Relaxed structures from a DFT study of these cases:
- interstitial Ar in IrAl (Pm-3m)
- a neutral Al vacancy in IrAl (Pm-3m)
- Ar trapped at a vacancy of Al in IrAl (Pm-3m)
- a neutral Ir vacancy in IrAl (Pm-3m)
- Ar trapped at a vacancy of Ir in IrAl (Pm-3m)
- Ar migration by the interstitial mechanism in IrAl (Pm-3m)

They can include metastable forms, forms that only their symmetry keeps from distorting, and reference structures, such as a clean host or a free molecule. Many lattices were held, and may come from another functional. Learned potentials proposed many of the starting structures, and made any amorphous part.

A supercell (54 Al, 1 Ar and 54 Ir atoms), relaxed in r2SCAN:
109
Lattice="8.9813 0 8.9813 0 8.9813 8.9813 -8.9813 0 8.9813" pbc="T T T"
Al -1.512 1.495 4.505
Al 1.506 1.495 4.52
Ir 0.003 -0.001 5.99
Ir 2.984 0.001 5.973
Ir 5.96 0.002 5.969
Ir -2.976 2.999 5.986
Ir 0.003 2.991 5.99
Ir 2.984 2.989 5.973
Ir 0.009 5.98 5.993
Al -4.39 1.494 7.5
Al -1.47 1.495 7.496
Al 1.495 1.495 7.485
Al 4.457 1.495 7.474
Al -1.475 4.499 7.488
Al 1.498 4.476 7.488
Ir 2.968 0.033 8.981
Ir 5.902 0.012 8.981
Ar -6.733 1.49 8.982
Ir -2.891 3.014 8.981
Ir 0.022 2.992 8.981
Ir 2.968 2.957 8.981
Ir 5.903 2.979 8.981
Ir 3.007 5.842 8.981
Ir -0.001 5.976 8.981
Al 1.489 7.491 10.42
Al -4.39 1.494 10.462
Al -1.47 1.495 10.467
Al 1.495 1.495 10.478
Al 4.457 1.495 10.489
Al 7.405 1.495 10.483
Al -1.475 4.499 10.475
Al 1.498 4.476 10.475
Al 4.474 4.455 10.484
Al -1.525 7.483 10.472
Al -4.386 4.597 10.555
Al -7.766 1.496 10.858
Ir -5.981 3 11.932
Ir 0.004 -0.001 11.973
Ir 2.984 0.001 11.99
Ir 5.96 0.002 11.994
Ir -2.975 2.999 11.977
Ir 0.003 2.991 11.973
Ir 2.984 2.989 11.99
Ir 5.96 2.988 11.994
Ir 8.903 3.061 12.029
Ir -2.98 6.019 11.992
Ir 0.008 5.98 11.97
Ir 2.988 5.972 11.979
Ir 6.002 5.952 11.993
Ir -0.078 8.911 12.028
Al -4.514 1.495 13.443
Al 1.506 1.495 13.443
Al -1.506 4.51 13.435
Al -1.512 1.495 13.458
Al 4.467 1.495 13.501
Al -7.476 4.49 13.464
Al -4.507 4.486 13.463
Al 1.506 4.49 13.481
Al 4.474 4.486 13.481
Al 7.476 4.51 13.509
Al -4.507 7.485 13.48
Al -1.506 7.461 13.508
Al 1.506 7.482 13.463
Al 4.474 7.485 13.464
Ir -3.021 2.988 14.95
Ir -0.078 3.061 14.915
Ir 3 3 15.012
Ir -5.994 5.972 14.965
Ir -2.979 5.952 14.951
Ir 0.008 5.992 14.974
Ir 2.988 5.999 14.965
Ir 6.001 6.019 14.952
Ir -5.98 8.971 15.012
Ir -2.975 8.972 14.967
Al 1.215 1.496 16.086
Al 4.595 4.597 16.39
Al -4.383 7.372 16.387
Al -1.576 1.495 16.462
Al -4.508 4.455 16.46
Al -1.524 4.489 16.472
Al 1.488 4.483 16.521
Al -7.492 7.491 16.524
Al -1.474 7.472 16.469
Al 1.498 7.496 16.469
Al 4.473 7.516 16.46
Al 7.457 7.483 16.472
Ir -0.163 3.003 17.963
Ir 3.291 3.439 17.963
Ir -2.977 5.945 17.963
Ir -0.001 5.996 17.963
Ir 6.003 6.026 17.963
Ir 3.006 6.128 17.963
Ir -5.68 8.53 17.963
Ir -2.887 8.958 17.963
Ir 0.024 8.98 17.963
Ir 8.815 8.97 17.963
Al 1.488 4.483 19.404
Al -1.524 4.489 19.454
Al -4.383 7.372 19.539
Al -1.474 7.472 19.456
Al 1.498 7.496 19.456
Al 4.473 7.516 19.465
Ir -5.98 8.971 20.913
Ir 0.008 5.992 20.952
Ir 2.988 5.999 20.961
Ir -2.975 8.972 20.959
Al -1.506 7.462 22.418
Al 1.506 7.482 22.463
Ir -0.078 8.911 23.897

A supercell (53 Al, 1 Ar and 54 Ir atoms), relaxed in r2SCAN:
108
Lattice="8.9813 0 8.9813 0 8.9813 8.9813 -8.9813 0 8.9813" pbc="T T T"
Al -1.493 1.498 4.492
Ar 1.496 1.497 4.492
Ir -3.022 0.002 5.987
Ir -0.086 3.08 6.074
Al -4.496 1.497 7.48
Al -1.496 1.497 7.484
Al 1.497 1.498 7.48
Al 4.489 1.497 7.483
Al -1.508 4.502 7.495
Al 1.497 4.489 7.484
Ir -5.989 0.002 8.954
Ir -2.994 0.002 8.982
Ir 0.001 0.001 9.009
Ir 2.992 0.001 9.009
Ir 5.987 0.002 8.982
Ir -2.994 2.992 8.982
Ir 0.001 2.993 9.009
Ir 2.992 2.993 9.009
Ir 5.987 2.992 8.982
Ir -2.994 5.988 8.982
Ir 0.001 5.988 8.982
Ir 2.992 5.988 8.982
Al -7.484 1.497 10.484
Al -4.492 1.497 10.48
Al -1.492 1.497 10.483
Al 1.497 1.497 10.486
Al 4.485 1.497 10.483
Al 7.485 1.497 10.48
Al -4.48 4.502 10.468
Al -1.492 4.486 10.483
Al 1.497 4.486 10.483
Al 4.486 4.486 10.483
Al -1.508 7.474 10.468
Al 1.497 7.486 10.48
Ir -5.901 3.08 11.89
Ir -0.086 8.896 11.89
Ir -2.966 0.002 11.977
Ir 0.006 0.006 11.981
Ir 2.987 0.006 11.981
Ir 5.959 0.002 11.977
Ir -2.966 2.992 11.977
Ir 0.006 2.988 11.982
Ir 2.987 2.988 11.981
Ir 5.959 2.992 11.977
Ir -2.994 5.988 11.977
Ir 0.001 5.96 11.977
Ir 2.992 5.96 11.977
Ir 5.987 5.988 11.977
Al -4.496 1.497 13.473
Al -1.49 1.497 13.473
Al 1.497 1.497 13.473
Al 4.483 1.497 13.472
Al -7.484 4.486 13.473
Al -4.492 4.489 13.473
Al -1.492 4.486 13.472
Al 1.497 4.484 13.472
Al 4.486 4.486 13.472
Al 7.486 4.489 13.473
Al -4.496 7.489 13.472
Al -1.496 7.486 13.473
Al 1.497 7.489 13.472
Al 4.489 7.486 13.473
Ir -2.966 0.002 14.968
Ir 0.006 0.006 14.963
Ir 2.987 0.006 14.963
Ir -2.966 2.992 14.968
Ir 0.006 2.988 14.963
Ir 2.987 2.988 14.963
Ir 5.959 2.992 14.968
Ir -5.99 6.016 14.968
Ir -2.994 5.988 14.968
Ir 0.002 5.96 14.968
Ir 2.992 5.96 14.968
Ir 5.987 5.988 14.968
Ir -5.901 3.08 15.056
Ir -0.086 8.896 15.056
Ir 3.08 8.896 15.056
Al -1.492 1.497 16.462
Al 1.497 1.497 16.459
Al -4.48 4.502 16.477
Al -1.492 4.486 16.462
Al 1.497 4.486 16.462
Al 4.486 4.486 16.461
Al -7.485 7.49 16.462
Al -4.496 7.489 16.462
Al -1.508 7.474 16.477
Al 1.497 7.486 16.465
Al 4.501 7.474 16.476
Al 7.489 7.489 16.462
Ir 0.001 0.001 17.936
Ir 0.001 2.993 17.936
Ir 2.992 2.993 17.936
Ir -2.994 5.988 17.963
Ir 0.002 5.988 17.963
Ir 2.992 5.988 17.963
Al -1.508 4.502 19.45
Al -4.48 7.474 19.45
Al 1.497 4.489 19.461
Al -1.492 7.489 19.465
Al 1.497 7.489 19.465
Al 4.486 7.489 19.465
Ir -0.086 3.079 20.871
Ir -5.902 8.896 20.871
Ir 0.002 6.016 20.958
Ir 2.992 6.016 20.958
Al -1.492 7.489 22.454
Al 1.497 7.492 22.454
Ir 0.002 6.016 23.949

A supercell (54 Al, 1 Ar and 53 Ir atoms), relaxed in r2SCAN:
108
Lattice="8.9813 0 8.9813 0 8.9813 8.9813 -8.9813 0 8.9813" pbc="T T T"
Ir -2.997 0 2.999
Ir 2.998 0 2.999
Ir 0 2.998 2.999
Ir 0.001 0.001 3.063
Al -1.489 1.49 4.5
Al 1.49 1.49 4.5
Ir -5.983 0 5.982
Ir -2.993 0 5.988
Ir 0 0 6.03
Ir 2.993 0 5.988
Ir -2.992 2.992 5.99
Ir 0 2.993 5.988
Ir 2.992 2.992 5.99
Al -4.481 1.488 7.492
Al -1.49 1.491 7.49
Al 1.491 1.491 7.49
Al 4.482 1.488 7.492
Al -1.487 4.482 7.492
Al 1.488 4.482 7.492
Ar -8.979 0.002 8.982
Ir -5.917 0.001 8.981
Ir -2.949 0 8.982
Ir 0 0 8.982
Ir 2.95 0 8.982
Ir 5.918 0.001 8.981
Ir -5.982 3 8.982
Ir -2.994 2.994 8.982
Ir 0 2.95 8.982
Ir 2.994 2.994 8.982
Ir 5.983 3 8.982
Ir 0.001 5.918 8.982
Ir -2.998 5.983 8.982
Ir 2.999 5.983 8.982
Al -7.458 1.524 10.504
Al -4.481 1.488 10.472
Al -1.49 1.491 10.473
Al 1.491 1.491 10.473
Al 4.482 1.488 10.472
Al 7.46 1.523 10.503
Al -4.49 4.491 10.474
Al -1.487 4.482 10.472
Al 1.488 4.482 10.472
Al 4.491 4.491 10.474
Al -1.521 7.46 10.502
Al 1.523 7.46 10.503
Ir 0 0 11.934
Ir -2.993 0 11.975
Ir 2.994 0 11.975
Ir -5.978 3.003 11.984
Ir -2.992 2.992 11.973
Ir 0 2.994 11.975
Ir 2.992 2.992 11.973
Ir 5.979 3.003 11.984
Ir -3.002 5.979 11.984
Ir 0 5.984 11.98
Ir 3.003 5.979 11.984
Al -4.49 1.49 13.472
Al -1.489 1.49 13.463
Al 1.49 1.49 13.463
Al 4.491 1.49 13.472
Al -7.491 4.491 13.472
Al -4.49 4.491 13.472
Al -1.49 4.491 13.472
Al 1.49 4.491 13.472
Al 4.491 4.491 13.472
Al 7.492 4.491 13.472
Al -4.49 7.492 13.472
Al -1.489 7.492 13.481
Al 1.49 7.492 13.481
Al 4.491 7.492 13.472
Ir 0.001 0.001 14.9
Ir -2.997 0 14.964
Ir -3.002 3.003 14.961
Ir 0 2.998 14.964
Ir 3.003 3.003 14.961
Ir -8.981 5.984 14.964
Ir -5.978 5.979 14.961
Ir -2.992 5.99 14.972
Ir 0 5.989 14.97
Ir 2.992 5.99 14.972
Ir 5.979 5.979 14.961
Al -1.522 1.522 16.442
Al 1.523 1.523 16.441
Al -7.459 7.46 16.442
Al 7.46 7.46 16.442
Al -4.49 4.491 16.471
Al -1.487 4.501 16.473
Al 1.488 4.501 16.473
Al 4.491 4.491 16.471
Al -4.481 7.494 16.473
Al -1.49 7.491 16.471
Al 1.491 7.491 16.471
Al 4.482 7.494 16.473
Ir 0.001 3.065 17.963
Ir -2.994 5.988 17.963
Ir 0 6.032 17.963
Ir 2.994 5.988 17.963
Al -1.487 4.501 19.453
Al 1.488 4.501 19.453
Al -4.481 7.494 19.453
Al -1.49 7.491 19.455
Al 1.491 7.491 19.455
Al 4.482 7.494 19.453
Ir -2.992 5.99 20.954
Ir 0 5.989 20.956
Ir 2.992 5.99 20.954
Al -1.489 7.492 22.445
Al 1.49 7.492 22.445
